[r²SCAN+SOC] intermetallic Mg4Sn3 (Immm, No. 71), external pressure of 1 GPa: density of states within about 0.2 eV of the Fermi level = 0.364 states/eV per atom
[DFT (LDA)] Te2Se (P-3m1, No. 164) (remark: doubtful): density of states within about 0.2 eV of the Fermi level = 0.315 states/eV per atom
[DFT (r2SCAN)] IrRu5 (Cmmm): density of states within about 0.2 eV of the Fermi level = 0.968 states/eV per atom
[rVV10] MoV2SeTe5 (Cm, No. 8): density of states within about 0.2 eV of the Fermi level = 0.690 states/eV per atom, spin polarisation near the Fermi level = -43.71 %, largest spin moment on one atom = 0.661 μB
[DFT-PBEsol] Zr3AlN (zirconium aluminum nitride) (Cmcm, No. 63), +3% strain along the [001] axis, no transverse cell relaxation: density of states within about 0.2 eV of the Fermi level = 0.616 states/eV per atom, energy relative to the unstrained cell = 11.22 meV/atom, uniaxial stress, positive in tension = 6.999 GPa
[DFT (r2SCAN)] ScGaAl2As4 (scandium gallium aluminum arsenide) (C2/m, No. 12): density of states within about 0.2 eV of the Fermi level = 0.288 states/eV per atom
[DFT-PBEsol] Zr6Ge2N (P-31m, No. 162), +1% (11-20) biaxial strain: density of states within about 0.2 eV of the Fermi level = 0.815 states/eV per atom, energy relative to the unstrained cell = 1.489 meV/atom, mean in-plane stress, positive in tension = 1.210 GPa
[DFT-PBEsol] intermetallic CdSnBi2 (Fm-3m, No. 225): density of states within about 0.2 eV of the Fermi level = 0.578 states/eV per atom, mean Fermi velocity = 8.672 10⁵ m/s
[DFT-PBEsol] HfTiTa2Si4 (hafnium titanium tantalum silicide) (Pmmm, No. 47): density of states within about 0.2 eV of the Fermi level = 0.508 states/eV per atom
[DFT (LDA)] Ta2CSeTe (P3m1, No. 156): density of states within about 0.2 eV of the Fermi level = 0.173 states/eV per atom
[SG4] intermetallic Rh4CuAl3 (R-3m, No. 166), uniaxial strain ∥ [1-100]: +0.5%: density of states within about 0.2 eV of the Fermi level = 0.374 states/eV per atom
[PBEsol+U+SOC] MgErCu2 (Fm-3m) (remark: not the ground state): density of states within about 0.2 eV of the Fermi level = 0.718 states/eV per atom, largest spin moment on one atom = 2.901 μB, largest orbital moment on one atom, in size = 4.451 μB
[SG4] GaAgSTe (P3m1, No. 156): density of states within about 0.2 eV of the Fermi level = 0.604 states/eV per atom
[DFT (r2SCAN)] Ga2Pd2RhIrHf2 (P-4m2, No. 115): density of states within about 0.2 eV of the Fermi level = 0.553 states/eV per atom
[DFT-PBEsol] Zr4N3O (Cmmm): density of states within about 0.2 eV of the Fermi level = 0.361 states/eV per atom
[vdW-DF-C09] intermetallic WNi2 (C2/m, No. 12): density of states within about 0.2 eV of the Fermi level = 0.869 states/eV per atom
[hybrid DFT (HSE06)] YGe2 (I41/amd): density of states within about 0.2 eV of the Fermi level = 0.290 states/eV per atom
[AM05] intermetallic Ba3Al2In4 (C2/m, No. 12), keeping the Sr3Al2In4 lattice: density of states within about 0.2 eV of the Fermi level = 0.478 states/eV per atom
[DFT-PBEsol] CuTe (copper telluride) (P42/mnm, No. 136): density of states within about 0.2 eV of the Fermi level = 0.805 states/eV per atom
[DFT (r2SCAN)] intermetallic Co4Ga3Al (R-3m, No. 166), external pressure of 1.5 GPa: density of states within about 0.2 eV of the Fermi level = 0.562 states/eV per atom
[rMS-RPBEl] TiHfSe2Te2 (P-3m1, No. 164) (remark: doubtful): density of states within about 0.2 eV of the Fermi level = 0.431 states/eV per atom
[optPBE-vdW] MgSc2Sn2 (P4/mbm): density of states within about 0.2 eV of the Fermi level = 0.465 states/eV per atom
[DFT (r2SCAN)] intermetallic Mn3Pt2Fe3 (R-3m, No. 166) (remark: not the ground state): density of states within about 0.2 eV of the Fermi level = 0.476 states/eV per atom, spin polarisation near the Fermi level = -46.47 %, largest spin moment on one atom = 3.669 μB
[OFR2] δ-Sb2Te, uniaxial strain ∥ [11-20]: -3%: density of states within about 0.2 eV of the Fermi level = 0.085 states/eV per atom
[DFT-PBEsol] Ni3In2Te2 (nickel indium telluride) (C2/m, No. 12), +1.5% (100) biaxial strain, out-of-plane dimension fixed: density of states within about 0.2 eV of the Fermi level = 0.499 states/eV per atom, energy relative to the unstrained cell = 4.823 meV/atom, mean in-plane stress, positive in tension = 2.714 GPa
[AM05] intermetallic AuPd2AgSn2 (P3m1, No. 156), keeping the AuPd2NiSn2 lattice: density of states within about 0.2 eV of the Fermi level = 0.285 states/eV per atom
[mBEEF] Al3InN2As2 (Cm, No. 8), external pressure of 3 GPa (remark: doubtful: the average over energy may be far from the value at the Fermi level itself, and can even change the other way): density of states within about 0.2 eV of the Fermi level = 0.042 states/eV per atom
[BEEF-vdW] intermetallic TiPd2Ag4 (C2/m, No. 12): density of states within about 0.2 eV of the Fermi level = 0.498 states/eV per atom
[DFT (r2SCAN)] intermetallic YSc2Pd3 (P4/mmm, No. 123), external pressure of 2.5 GPa: density of states within about 0.2 eV of the Fermi level = 0.599 states/eV per atom
[DFT-PBEsol] intermetallic NbMo8 (I4/mmm, No. 139): density of states within about 0.2 eV of the Fermi level = 0.540 states/eV per atom
[DFT (r2SCAN)] Co2Mn4SiGe (P-4m2, No. 115) (remark: doubtful): density of states within about 0.2 eV of the Fermi level = 0.452 states/eV per atom, spin polarisation near the Fermi level = 99.99 %, largest spin moment on one atom = 3.111 μB
[WC] PtSn4 (Ccce): density of states within about 0.2 eV of the Fermi level = 0.314 states/eV per atom